DFT results

HISS predicts that a Mo4W3Ta(010) slab in Immm (6.7 Å film) (remark: doubtful: it includes the strain energy of another functional's geometry) has an E_surf of 3.8 J/m². r2SCAN meta-GGA predicts that a neutral La vacancy in La3Y2Sn3 in P63/mcm (32-atom cell) has a mean radial displacement of the defect's first coordination shell (positive outward) of -0.019 angstrom and a maximum atomic displacement in the host lattice of 0.157 angstrom. SevenNet-l3i5 (machine-learned potential) predicts that TeO2 in Fdd2 has a formation energy per atom of -1.0 eV per atom. As measured, TeO2 (P41212) has a formation enthalpy of -322.6 kJ/mol (298 K). r2SCAN meta-GGA gives PbSn2Fe2V in Cmmm a magnetic moment of 1.1 μB/atom. r2SCAN+rVV10 gives Pt substituting for Mn in B2 NiMn in Pm-3m (1 in 16) a density of states within about 0.4 eV of the Fermi energy of 0.464 states/eV per atom, a DOS spin polarization near EF of -31.63 %, a cell spin magnetic moment of 71.31 μB and a maximum site-projected spin moment of 3.829 μB. HSE12s gives an As_{Si} center in Rh3Zr2Si in R-3m (1 in 4) a density of states within about 0.4 eV of the Fermi energy of 0.497 states/eV per atom. GGA-PBEsol predicts that a neutral Ru_{Pt} center (site 3 of 3) in Pt5RuTi2 in Pbam (32-atom cell) has a density of states within about 0.4 eV of the Fermi energy of 0.541 states/eV per atom. GGA-PBEsol gives Ga6Sr in P4/nbm a frequency of the lowest Γ-point optical mode (negative values denote imaginary frequencies) of -48.10 cm^-1.